AgN3O4 (Pbca); r²SCAN shifted to the HSE06 gap; refractive index at 589 nm (along a): 1.61; refractive index at 589 nm (along b): 2.01; refractive index at 589 nm (along c): 2.10